DFT results

| Formula | System | Functional | Remark | Infrared intensity gained (per cell, as that of one line of the same height) [km/mol] |
|---|---|---|---|---|
| bare Mo(110) | gain peak (mostly the antisymmetric deformation of CH3 bonded to C; the lower in wavenumber of 2 such) in the infrared difference spectrum (after less before, reacting groups only, field normal to the surface, 20 cm-1 line width) of the step SiH3(NiPr2) → SiH3* + NiPr2*, 1.1 nm² cell | r²SCAN+rVV10 | not checked against measurements; the product may have lower forms | 2.2 |
| hydroxylated (101) face of α-cristobalite SiO2 with 4.9 OH nm⁻² present as single silanols | gain peak (mostly the antisymmetric C-H stretch of CH3 bonded to C) in the infrared difference spectrum (after less before, reacting groups only, field normal to the surface, 20 cm-1 line width) of the step O-SiMe3* + ZnEt2 → O-ZnEt* + SiMe3Et (earlier: SiMe3(NMe2) binds at O-H and loses NMe2 as HNMe2), 1.6 nm² supercell | r²SCAN+rVV10 | not checked against measurements; the product may have lower forms | 19 |
| pristine Ir(111) slab | gain peak (mostly the C-H stretch of CH bonded to two C and Ru) in the infrared difference spectrum (after less before, reacting groups only, field normal to the surface, 20 cm-1 line width) of the step Ru(EtCp)2 → C14H17Ru* + H* (Ru(EtCp)2 dissociates at a C-H bond of an ethyl's CH3), 1.0 nm² supercell | r²SCAN+rVV10 | not checked against measurements; the product may have lower forms | 5.7 |
| hydroxylated alpha-Al2O3 (0001) carrying 15.3 × 10¹⁴ bridging OH/cm² | gain peak (mostly the O-H stretch of hydrogen-bonded OH bonded to two Al; the lower in wavenumber of 2 such) in the infrared difference spectrum (after less before, reacting groups only, field normal to the surface, 20 cm-1 line width) of the step O-H* + SiPh(OMe)3 → O-SiPh(OMe)2* + MeOH, 1.4 nm² supercell | r²SCAN+rVV10 | not checked against measurements; the product may have lower forms | 180 |
| Ge(100)-(2×1):H with one H bonded to each Ge of every dimer | gain peak (mostly the rock of CH3 bonded to N; the highest in wavenumber of 3 such) in the infrared difference spectrum (after less before, reacting groups only, field normal to the surface, 20 cm-1 line width) of the step Ge-H* + Hf(NMe2)4 → Ge-Hf(NMe2)3* + HNMe2, 1.3 nm² supercell | r²SCAN+rVV10 | not checked against measurements; the product may have lower forms | 13 |
| hydroxylated hexagonal La2O3(0001) with 10.0 × 10¹⁴ OH per cm² | gain peak (mostly the O-H stretch of weakly hydrogen-bonded OH bonded to three La; the 3rd highest in wavenumber of 3 such) in the infrared difference spectrum (after less before, reacting groups only, field normal to the surface, 20 cm-1 line width) of the step O-H* + HfCl4 → O-HfCl3* + HCl, 1.2 nm² supercell | r²SCAN+rVV10 | not checked against measurements; one of several forms of this termination; the product may have lower forms | 21 |
| otherwise H-terminated Si(111) | gain peak (mostly the Si-H stretch of SiH bonded to two Cl and Si) in the infrared difference spectrum (after less before, reacting groups only, field normal to the surface, 20 cm-1 line width) of the step SiHCl3(g) → SiHCl2* + Cl* (at two neighbouring top atoms (bare Si and bare Si)), 1.2 nm² supercell | r²SCAN+rVV10 | not checked against measurements; the product may have lower forms | 1.2 |
| Ru(0001) covered by a quarter monolayer of hcp-hollow O in a (2×2) structure | gain peak (mostly the antisymmetric C-H stretch of CH3 bonded to N; the higher in wavenumber of 2 such) in the infrared difference spectrum (after less before, reacting groups only, field normal to the surface, 20 cm-1 line width) of the step Ti(NMe2)4 → Ti(NMe2)3* + NMe2*, 1.0 nm² supercell | r²SCAN+rVV10 | not checked against measurements; the product may have lower forms | 1.5 |
| pristine Rh(111) slab | gain peak (mostly the scissor of CH2 bonded to C and Rh) in the infrared difference spectrum (after less before, reacting groups only, field normal to the surface, 20 cm-1 line width) of the step ZnEt2 → ZnEt* + Et*, 1.0 nm² supercell | r²SCAN+rVV10 | not checked against measurements; the product may have lower forms | 1.8 |
| fully OH-covered Si-face 4H-SiC(0001) surface (one OH on each surface Si) | gain peak (mostly the O-H stretch of weakly hydrogen-bonded OH bonded to Si) in the infrared difference spectrum (after less before, reacting groups only, field normal to the surface, 20 cm-1 line width) of the step O-H* + MoO2Cl2 → O-MoO2Cl* + HCl, 1.0 nm² supercell | r²SCAN+rVV10 | not checked against measurements; an idealized termination; the product may have lower forms | 49 |
| (10-10)-oriented β-Si3N4 with 4.5 NH2 and 4.5 NH surface species per nm² | gain peak (mostly the bend of NH bonded to two Si) in the infrared difference spectrum (after less before, reacting groups only, field normal to the surface, 20 cm-1 line width) of the step N-H* + SiMe3(NMe2) → N-SiMe3* + HNMe2, 1.3 nm² supercell | r²SCAN+rVV10 | not checked against measurements; the product may have lower forms | 78 |
| clean Si0.5Ge0.5(001)-2×1 | gain peak (mostly the antisymmetric C-H stretch of CH3 bonded to Si) in the infrared difference spectrum (after less before, reacting groups only, field normal to the surface, 20 cm-1 line width) of the step SiH3CH3(g) → SiH2CH3* + H* (at the two atoms of one dimer (bare Si and bare Si)), 2.5 nm² cell | r²SCAN+rVV10 | not checked against measurements; the product may have lower forms | 3.1 |
| clean AlAs(110) | gain peak (mostly the umbrella of CH3 bonded to C; the higher in wavenumber of 2 such) in the infrared difference spectrum (after less before, reacting groups only, field normal to the surface, 20 cm-1 line width) of the step AsH2C(CH3)3(g) → AsHC(CH3)3* + H* (at two bonded surface atoms (bare Al and bare As)), 1.4 nm² supercell | r²SCAN+rVV10 | not checked against measurements; the product may have lower forms | 1.8 |